Simulation summary

formula, space group, case, theory, result, experimental value
ilmenite-type ZnTiO3, R-3, +2.4% biaxial strain in the (0001) plane, SG4, calculated energy gap 3.0 eV, unstrained ZnTiO3 (R-3): band gap = 3.1 eV
Cu2AuAsSe4, I-42m, -, r2SCAN meta-GGA, electronic density of states near the Fermi level (within about 0.4 eV) 0.302 states/eV per atom; highest zone-center phonon frequency of the computed cell 230.4 cm^-1, -
Ti2GaN, R3m, -, r2SCAN meta-GGA, a-axis length 2.984 Å; c-axis length 20.08 Å; density ρ 5.772 g/cm3; mean NN distance 2.249 Å, Ti2GaN (P63/mmc): density = 5.75 g/cm³ (theoretical density from lattice parameters)
C54 TiGe2, Fddd, -1% uniaxial strain along [001], SCAN, electronic density of states near the Fermi level (within about 0.2 eV) 0.329 states/eV per atom; E(ε) − E(0) 1.526 meV/atom; longitudinal stress in uniaxial tension (+) or compression (−) -2.811 GPa, -
ZrC2, P6/mmm, on the lattice of ZrB2, rSCAN, electronic density of states near the Fermi level (within about 0.2 eV) 0.310 states/eV per atom; average v_F 8.388 10⁵ m/s, -
SnGeO2, P4/nmm, +2% uniaxial strain along [100], HSE06 hybrid DFT, calculated minimum direct energy gap 2.665 eV, -
Zr2Rh2AsP, P-4m2, -, GW (G0W0 from HSE06), calculated energy gap 1.9 eV, -
Ti3Zn2Si, P4/mmm, -, PET-OMat-S (machine-learned potential), incompressibility 114 GPa, -